First-principles data

Calculations on NiTiSi4 [R-3m, #166] with PBEsol+DMFT yield a calculated bandgap of 0.00 eV.